Calculated properties

Formula  Space group  System  Theory  Remark  Result
bulk solid phase of HfF4  C2/c  etch reaction HfF4(s) + 3 C2H6(g) → HfF(C2H5)3(g) + 3 HF(g)  HSE06-D3(BJ)//r2SCAN+rVV10  only r2SCAN+rVV10 has a lab check's verdict  overall reaction energy per atom removed 9.52 eV
P21/c ZrO2 with 18.8% of the cations replaced by Ti  -  zero stress, one Zr26Ti6O64 special quasirandom structure (SQS)  LDA  not checked against measurements  shortest edge of the pseudocubic cell 5.025 Å; middle edge of the pseudocubic cell 5.121 Å; longest edge of the pseudocubic cell 5.205 Å
(Ga, Ta) co-doped anatase TiO2 (3 Ga_Ti + 3 Ta_Ti in 8 f.u.)  -  space group P1, single quasi-random configuration, relaxed stress-free cell, referred to ideal anatase axes with a ≤ b  r2SCAN+rVV10  not checked against measurements  lattice constant a 3.756 Å; lattice constant b 3.786 Å; lattice constant c 10.275 Å; volume per formula unit 36.52 Å³; largest deviation of a cell angle from 90° 0.3 degrees
a-In–Ga–Zn–O with cation ratio In:Ga:Zn = 1:3:6  -  O atom (bonded to 1 In and 2 Zn; to 1 In and 3 Zn without the defect; 3.45 Å from the defect) at interstitial H (charge -1; as H on metal; nearest metals Zn at 1.7 Å, In at 1.8 Å, In at 2.7 Å, Zn at 3.3 Å and In at 3.4 Å)  r²SCAN  such values missed their lab check; a learned potential made the glass; usually not the lowest form at this charge  quadrupole coupling C_Q of ¹⁷O 4.75 MHz; field-gradient asymmetry η 0.50
gaseous SiCl3(OiPr)⁺  -  doublet, cation of: trichloro(isopropoxy)silane  ωB97X-D3(BJ)  -  shortest Si-Cl distance (center to ligand) 1.989 Å; longest Si-Cl distance (center to ligand) 2.000 Å; Si-O distance 1.732 Å; smallest Cl-Si-Cl angle 113 degrees; largest Cl-Si-Cl angle 115 degrees; smallest Cl-Si-O angle 103 degrees
Cl-passivated Si(001)-(2×1) with one C atom immediately below the reaction site  -  reaction SiH4(g) + Cl* → H* + SiH3Cl(g) (exchange with a surface group; the two bonds swap partners) at a surface Si atom, 2.36 nm² surface cell  transition-state theory on ωB97M-V//r2SCAN+rVV10  not checked against measurements  log10 of the rate of crossing the barrier in s⁻¹ (from the gas at 1 Torr, per free site, 400 °C) -8.5; log10 of the rate of crossing the barrier in s⁻¹ (from the gas at 1 Torr, per free site, 600 °C) -5.9; log10 of the rate of crossing the barrier in s⁻¹ (from the gas at 1 Torr, per free site, 800 °C) -4.3; log10 of the rate of crossing the barrier in s⁻¹ (from the gas at 1 Torr, per free site, 1000 °C) -3.1
a-In–Ga–Zn–O with cation ratio In:Ga:Zn = 2:1:3  -  O atom (bonded to 1 In and 3 Zn; 2.93 Å from the defect) at interstitial H (charge -1; as H on metal; nearest metals Zn at 1.7 Å, In at 2.0 Å, Zn at 3.0 Å, In at 3.0 Å and Zn at 3.5 Å)  HSE06 on r2SCAN geometries  such values missed their lab check; a learned potential made the glass; usually not the lowest form at this charge; the sign means little, as η is near 1  quadrupole coupling C_Q of ¹⁷O -2.80 MHz
a-InGaZnO4 (cooling rate 3 K/ps)  -  O atom (bonded to 1 In, 2 Ga and 1 Zn at 1.87 to 2.51 Å), defect-free, melt-quenched sample 3  LAK on r2SCAN geometries  such values missed their lab check; a learned potential made the glass  quadrupole coupling C_Q of ¹⁷O 3.72 MHz
MgF2(110)  -  reaction Mg* + F* + HI(g) → MgI* + HF(g) at a top Mg atom (originally bonded to 5 F), 1.58 nm² cell  rev-vdW-DF2//r2SCAN+rVV10  not checked against measurements  reaction energy of the ligand's uptake 0.64 eV
ScRuSi  Pnma  r2SCAN structure, axes b < a < c  r2SCAN + Boltzmann transport with a constant mean free path  this method missed its lab check; so anisotropic that a polycrystal's value can lie far from the mean  ordinary weak-field Hall coefficient at 295 K (negative if electron-like) (field along a) 3.22 ×10⁻¹⁰ m³/C; ordinary weak-field Hall coefficient at 295 K (negative if electron-like) (field along b) 4.08 ×10⁻¹⁰ m³/C; ordinary weak-field Hall coefficient at 295 K (negative if electron-like) (field along c) 4.59 ×10⁻¹⁰ m³/C; ordinary weak-field Hall coefficient at 295 K (negative if electron-like) (averaged over directions) 3.96 ×10⁻¹⁰ m³/C
wurtzite GaN with 12.5% Sr and 12.5% Hf on the cation sublattice  -  zero stress, one Ga36Sr6Hf6N48 special quasirandom structure (SQS)  r2SCAN+rVV10  not checked against measurements  electromechanical coupling kt² 2.9 %
wurtzite GaN  P63mc  Mn on Ga's site, charge -1, 5 unpaired electrons, no free-carrier scattering, 1e20 defects/cm³  PBEsol (partly with r2SCAN force constants) + T-matrix and Boltzmann transport  the same calculation in r2SCAN missed its lab check on dopants that give free carriers; the defect's scattering is probably a little low; leaves out scattering by the defect's spin or reorientation  lattice thermal conductivity at 300 K (perpendicular to c) 157 W/(m K); lattice thermal conductivity at 300 K (along c) 157 W/(m K)
dissociation of adsorbed CH3CH2OH into adsorbed CH2CH2OH and H on Ru(0001) at an EtCp precoverage of 1.9 nm⁻²  -  surface cell area 1.59 nm²  RPBE//rev-vdW-DF2  -  reverse activation barrier from the separately adsorbed products 1.49 eV
gas-phase dissociative electron attachment e⁻ + Sn(NEtMe)3 → Sn(NEtMe)2 + NEtMe⁻  -  -  PBE0-D3(BJ)//ωB97X-D3(BJ)  not checked against measurements  thermochemical threshold energy at 0 K 0.27 eV
gas-phase reaction SiCl(OiPr)3 → SiCl(OiPr)2 + OiPr  -  -  PBE0-D3(BJ)  not checked against measurements  bond dissociation enthalpy at 298 K 491.6 kJ/mol; reaction entropy at 298 K and 1 bar 211 J/(mol K)
β-N4Si3  -  C_Si–C_N pair, charge -3, C1 symmetry, atom: the other of the defect's two C, with 1 C, 1 N and 1 Si as neighbours  r²SCAN  further local modes may be missing  single-atom (Einstein) wavenumber (stiffest axis, with all other atoms held) 1093 cm-1; single-atom (Einstein) wavenumber (middle axis, with all other atoms held) 848 cm-1; single-atom (Einstein) wavenumber (softest axis, with all other atoms held) 607 cm-1